Computed values

GLLB-SC gives MoWS<sub>4</sub> (Cm) an orientationally averaged effective hole mass (harmonic average) of 0.730 mₑ.

LDA gives TiZr<sub>3</sub>O<sub>8</sub> (Amm2) (at 8 GPa) (remark: doubtful) an orientationally averaged effective hole mass (harmonic average) of 1.654 mₑ.